DFT results

## TaRuCo₂ (P4/mmm)
PET-OMAD-S (machine-learned potential) results
C44: 177.2 GPa
Hill-averaged Poisson ratio: 0.276
vL (polycrystal): 5.698 km/s
aggregate shear-wave velocity VS: 3.169 km/s
elastic Debye temperature θD: 452.5 K

## B2 LuAu (Pm3̄m)
DFT-PBEsol results
C44: 48.30 GPa
Hill-averaged Poisson ratio: 0.335
vL (polycrystal): 3.326 km/s
aggregate shear-wave velocity VS: 1.657 km/s
elastic Debye temperature θD: 200.7 K

## CoRhAl₃ (P3m1)
MACE-MPA-0 (machine-learned potential) results
C44: 74.28 GPa
Hill-averaged Poisson ratio: 0.282
vL (polycrystal): 6.574 km/s
aggregate shear-wave velocity VS: 3.624 km/s
elastic Debye temperature θD: 490.7 K

## B2NAs (P-4m2)
DFT-PBEsol results
C44: 197.6 GPa
Hill-averaged Poisson ratio: 0.171
Vickers hardness HV from an empirical formula: 26.24 GPa
vL (polycrystal): 9.504 km/s
aggregate shear-wave velocity VS: 5.989 km/s
elastic Debye temperature θD: 927.5 K

## Li2RhIn (F-43m)
DFT-PBEsol results
C44: 50.14 GPa
Hill-averaged Poisson ratio: 0.346

## HfMoN₂ (P6̄m2)
PET-OMAD-S (machine-learned potential) results
C44: 127.2 GPa
Hill-averaged Poisson ratio: 0.313
vL (polycrystal): 6.118 km/s
aggregate shear-wave velocity VS: 3.191 km/s
elastic Debye temperature θD: 485.0 K

## ordered Cd₀.₅Hg₀.₅Se (R3m)
DFT-PBEsol results
C44: 12.59 GPa
Hill-averaged Poisson ratio: 0.371
vL (polycrystal): 3.228 km/s
aggregate shear-wave velocity VS: 1.460 km/s
elastic Debye temperature θD: 160.3 K

## WMoC (P3m1)
PET-OMat-S (machine-learned potential) results
C44: 126.7 GPa
Hill-averaged Poisson ratio: 0.286
vL (polycrystal): 6.027 km/s
aggregate shear-wave velocity VS: 3.301 km/s
elastic Debye temperature θD: 470.4 K

## Sc₂AlN₃ (I4/mmm)
DFT-PBEsol results
C44: 182.9 GPa
Hill-averaged Poisson ratio: 0.195
vL (polycrystal): 10.18 km/s
aggregate shear-wave velocity VS: 6.265 km/s
elastic Debye temperature θD: 943.5 K

## ordered Ga₀.₂₅Sc₀.₂₅Al₀.₅N (R3̄m)
PET-MAD-S 1.6 (machine-learned potential) results
C44: 150.2 GPa
Hill-averaged Poisson ratio: 0.210
vL (polycrystal): 9.653 km/s
aggregate shear-wave velocity VS: 5.849 km/s
elastic Debye temperature θD: 916.8 K

## alpha-Al, pressure: 2.5 GPa
DFT-PBE results
C44: 42.02 GPa
Hill-averaged Poisson ratio: 0.317
vL (polycrystal): 7.065 km/s
aggregate shear-wave velocity VS: 3.657 km/s
elastic Debye temperature θD: 483.8 K
expt.: Al (Fm-3m) at ambient pressure: Poisson's ratio 0.346 (300 K), longitudinal speed of sound 6.26 km/s (polycrystal, 293 K), transverse speed of sound 3.04 km/s (approximate); Al (fcc, Fm-3m) at ambient pressure: C44 28 GPa (single crystal, 298 K), Debye temperature 398 K

## calcite LuBO3 (R-3c)
PET-OMAD-S (machine-learned potential) results
C44: 26.22 GPa
Hill-averaged Poisson ratio: 0.371
vL (polycrystal): 4.757 km/s
aggregate shear-wave velocity VS: 2.151 km/s
elastic Debye temperature θD: 319.1 K

## Hf (Fm-3m)
DFT-r2SCAN results
C44: 72.05 GPa
unscreened plasma energy averaged over polarisation directions: 6.091 eV
directionally averaged resistivity–mean free path product: 6.785 10⁻¹⁶ Ω m²
Hill-averaged Poisson ratio: 0.291
vL (polycrystal): 3.586 km/s
aggregate shear-wave velocity VS: 1.948 km/s
expt.: Hf (P63/mmc): longitudinal speed of sound 3840 m/s, or 3.84 km/s (polycrystal); Hf (hcp, P63/mmc): Poisson's ratio 0.26, transverse speed of sound 2000 m/s

## Be (P6₃/mmc)
PET-OMAD-S (machine-learned potential) results
C44: 148.0 GPa
Hill-averaged Poisson ratio: 0.092
vL (polycrystal): 12.47 km/s
aggregate shear-wave velocity VS: 8.359 km/s
elastic Debye temperature θD: 1370 K
expt.: C44 162.5 GPa (hcp, single crystal), Poisson's ratio 0.08 (I-70-A optical grade), longitudinal speed of sound 12800 m/s (293 K), transverse speed of sound 8.9 km/s, Debye temperature 1000 K (hexagonal, mean characteristic temperature)

## rhombohedral CuScO₂
PET-OMAD-S (machine-learned potential) results
C44: 7.02 GPa
Hill-averaged Poisson ratio: 0.396
vL (polycrystal): 6.317 km/s
aggregate shear-wave velocity VS: 2.623 km/s
elastic Debye temperature θD: 380.1 K

## MgO (Fm3̄m), pressure: 1.5 GPa
DFT-PBE results
C44: 145.2 GPa
Hill-averaged Poisson ratio: 0.190
vL (polycrystal): 9.583 km/s
aggregate shear-wave velocity VS: 5.926 km/s
elastic Debye temperature θD: 919.7 K
expt.: MgO (Fm-3m) at ambient pressure: transverse speed of sound 5.76 km/s (293 K); MgO (periclase, Fm-3m) at ambient pressure: C44 155 GPa (single crystal, 298 K, adiabatic), Debye temperature 942 K; MgO (rock salt, Fm-3m) at ambient pressure: Poisson's ratio 0.18 (293 K), longitudinal speed of sound 9.709 km/s (293 K, Hill average of single-crystal constants, resonance)